Simulation summary

clean W(110) surface, reaction MoCl5 → MoCl4* + Cl* at a full inhibitor layer of butanethiol (bound by BuSH → C4H9S* + ½ H2; 6.1 per nm²), 10 Pa gas pressure, 1.48 nm² cell; transition-state theory on optB88-vdW//r2SCAN+rVV10 (remark: not checked against measurements; each molecule is taken to wait as the bound ion; from a constrained structure, not a true saddle; the adsorbed precursor is ionized, so this holds only at about one per cell; the inhibitors move aside, over an unknown barrier; the top may be a constrained point on the way into the layer; with estimated vibrations); log10 of the rate constant of the reaction from the adsorbed state in s⁻¹ (400 °C): -16.4
clean Co(0001) surface, reaction Mo(NtBu)2(NMe2)2 → C12H29MoN4* + H* (by C-H scission; Mo(NtBu)2(NMe2)2 = bis(tert-butylimido)bis(dimethylamido)molybdenum), A = 1.47 nm² per cell; optB88-vdW//r2SCAN+rVV10 (remark: not checked against measurements); reaction energy (from the separated reactants to the adsorbed products): -2.30 eV
amorphous WO3 with an OH density of 4.1 nm⁻², as a model of native W oxide, reaction O-H* + HfCl4 → O-HfCl3* + HCl at a full inhibitor layer of butylphosphonic acid (bound by BuPO3H2 + OH* → PC4H10O3* + H2O; 1.4 per nm²), less one molecule per cell,, A = 1.46 nm² per cell; r2SCAN+rVV10 (remark: one patch of a glass that a learned potential made); Bader charge of the reacting H atom at the transition state: 0.48 e; Bader charge of the reacting Hf atom at the transition state: 2.54 e; Bader charge of the reacting Cl atom at the transition state: -0.49 e
hydroxylated monoclinic ZrO2(-111) facet bearing 4.5 bridging OH groups per square nanometer, reaction Ru(acac)2(CO)2 → Ru(acac)(CO)2* + acac* (Ru(acac)2(CO)2 = bis(acetylacetonato)dicarbonylruthenium), A = 1.33 nm² per cell; rev-vdW-DF2//r2SCAN+rVV10 (remark: r2SCAN+rVV10 missed its lab check on barriers; a higher saddle may lie on the way); transition-state energy (relative to the separated reactants): -0.29 eV
a-HfO2 (6.7 OH/nm²), reaction [C4H9S]* + ZrCl4 → Cl* + [C4H9S]ZrCl3 at a full inhibitor layer of butanethiol (bound by BuSH + OH* → C4H9S* + H2O; 3.3 per nm²), less one molecule per cell,, A = 1.19 nm² per cell; optB88-vdW//r2SCAN+rVV10 (remark: not checked against measurements; from a constrained structure, not a true saddle; one patch of a glass that a learned potential made); transition-state energy (relative to the separated reactants): -1.12 eV; activation barrier (from the adsorbed state): 0.60 eV
Si(100)-(2×1), with one H on each dimer atom, carrying the product of Ru(PhEt)(Et-chd) → Ru(PhEt)* + Et-chd, H2 adsorbed, A = 1.18 nm² per cell; transition-state theory on HSE06-D3(BJ)//r2SCAN+rVV10 (remark: not checked against measurements; the precursor's own reaction is doubtful); Arrhenius activation energy of molecular desorption (250 °C): 0.03 eV; log10 of the rate constant of molecular desorption in s⁻¹ (150 °C): 12.1; log10 of the rate constant of molecular desorption in s⁻¹ (250 °C): 12.2; log10 of the rate constant of molecular desorption in s⁻¹ (350 °C): 12.2; log10 of the rate constant of molecular desorption in s⁻¹ (450 °C): 12.2
(0001)-oriented β-Si3N4 surface exposing 6.0 Si-H sites/nm² and 6.0 NH sites/nm², MoF6 adsorbed, A = 1.50 nm² per cell; transition-state theory on rev-vdW-DF2//r2SCAN+rVV10 (remark: not checked against measurements; includes a rearrangement of the surface; the adsorbed molecule has a nearly broken bond); Arrhenius activation energy of molecular desorption (250 °C): 1.00 eV; log10 of the rate constant of molecular desorption in s⁻¹ (150 °C): 3.6; log10 of the rate constant of molecular desorption in s⁻¹ (250 °C): 5.9; log10 of the rate constant of molecular desorption in s⁻¹ (350 °C): 7.5; log10 of the rate constant of molecular desorption in s⁻¹ (450 °C): 8.6
O-precovered Ru(0001) (θ = 0.25 ML, hcp hollows, 2×2 structure), reaction Ru(EtCp)2 → C14H17Ru* + H* (by C-H scission, on the surface's metal atoms; Ru(EtCp)2 = bis(ethylcyclopentadienyl)ruthenium) at a full inhibitor layer of aniline (bound by aniline → C6H6N* + ½ H2; 4.0 per nm²), less one molecule per cell,, 10 Pa gas pressure, 1.76 nm² cell; transition-state theory on r2SCAN+rVV10 (remark: not checked against measurements; with estimated vibrations); Arrhenius activation energy of the reaction from the adsorbed state (250 °C): 0.91 eV; log10 of the prefactor of the reaction from the adsorbed state in s⁻¹ (250 °C): 14.1; log10 of the rate constant of the reaction from the adsorbed state in s⁻¹ (250 °C): 5.3; log10 of the reverse rate constant in s⁻¹ (250 °C): 11.0; log10 of the reaction probability per collision (250 °C): -5.7
bare Cu(111), inhibitor layer of isopropanol (bound by iPrOH → C3H7O* + ½ H2), 1.48 nm² cell; rev-vdW-DF2//r2SCAN+rVV10 (remark: r2SCAN+rVV10 missed its lab check on layers' densities and losses); reaction energy per added molecule (from 0 to 0.7 per nm²): -0.41 eV
disordered RuO2 layer on Ru(0001), with 3.8 OH per nm² (a model of ruthenium's native oxide), reaction HfCp2Cl2 → Hf(C5H5)Cl2* + C5H5* (with further changes of bonds; HfCp2Cl2 = dichlorobis(cyclopentadienyl)hafnium), 1.57 nm² cell; r2SCAN+rVV10 (remark: this method missed its lab check on barriers; a lower path may exist; includes a rearrangement of the surface; one patch of a glass that a learned potential made; other bonds change too); activation barrier (from the adsorbed state): 1.02 eV
Mo native oxide, modeled as a-MoO3 with 4.1 OH/nm², H2 adsorbed on a full inhibitor layer of aniline (bound by aniline + OH* → C6H6N* + H2O; 2.7 per nm²), A = 1.46 nm² per cell; r2SCAN+rVV10 (remark: one patch of a glass that a learned potential made); shortest distance from the molecule's H to the surface's C: 2.94 Å; net Bader charge of the adsorbed molecule: -0.01 e
Si0.5Ge0.5(100), with OH on each dimer's Si and H on its Ge, on alternate sides of the row, reaction Ge-H* + Hf(NMe2)4 → Ge-Hf(NMe2)3* + HNMe2 (Hf(NMe2)4 = tetrakis(dimethylamido)hafnium), 1.22 nm² cell, gas at 10 Pa; transition-state theory on ωB97M-V//r2SCAN+rVV10 (remark: r2SCAN+rVV10 missed its lab check on sticking probabilities; one random arrangement of the alloy; with estimated vibrations); log10 of the net rate per site in s⁻¹, ignoring competing reactions (150 °C): -4.0; log10 of the net rate per site in s⁻¹, ignoring competing reactions (250 °C): -4.5; log10 of the net rate per site in s⁻¹, ignoring competing reactions (350 °C): -4.8; log10 of the net rate per site in s⁻¹, ignoring competing reactions (450 °C): -5.0
bare (100) face of TiN, reaction [C4H9S]* + LaCp3 → C5H5* + [C4H9S]La(C5H5)2 (LaCp3 = tris(cyclopentadienyl)lanthanum) at a full inhibitor layer of butanethiol (bound by BuSH → C4H9S* + ½ H2; 5.6 per nm²), less one molecule per cell,, A = 1.78 nm² per cell; optB88-vdW//r2SCAN+rVV10 (remark: not checked against measurements; from a constrained structure, not a true saddle; the reference layer relaxed to a lower form; the top may be a constrained point on the way into the layer); transition-state energy (relative to the separated reactants): 0.91 eV
methylated a-SiO2 (SiOCH model, 2.8 Si-CH3/nm², 1.4 OH/nm²) after the reaction O-H* + WCl5 → O-WCl4* + HCl, H2 adsorbed, 10 Pa gas pressure, 1.45 nm² cell; transition-state theory on HSE06-D3(BJ)//r2SCAN+rVV10 (remark: not checked against measurements; one patch of a glass that a learned potential made; the reference surface relaxed to a lower form; the slab may have a lower form); log10 of the equilibrium fractional coverage by the intact molecule, ignoring reactions (250 °C): -6.8
a-Al2O3 (7.2 OH/nm²), reaction O-H* + MoO2Cl2 → O-MoO2Cl* + HCl at a full inhibitor layer of butylsilane (bound by SiH3(nBu) + H* → SiC4H11* + H2; 2.7 per nm²), less one molecule per cell,, 10 Pa gas pressure, 1.11 nm² cell; transition-state theory on HSE06-D3(BJ)//r2SCAN+rVV10 (remark: not checked against measurements; a higher saddle may lie on the way; an unconfirmed saddle; one patch of a glass that a learned potential made; the separated products may be too high; the slab has a lower form; with estimated vibrations); log10 of the net rate per site in s⁻¹, ignoring competing reactions (250 °C): 3.2; log10 of the net rate per site in s⁻¹, ignoring competing reactions (400 °C): 2.2; log10 of the net rate per site in s⁻¹, ignoring competing reactions (550 °C): 1.7
uncovered t-W2N(001), β-Mo2N prototype, HfCl4 adsorbed, A = 1.46 nm² per cell; RPBE//r2SCAN+rVV10 (remark: not checked against measurements; its electronic state is in doubt; the slab has a lower form); molecular adsorption energy (negative if bound): -2.04 eV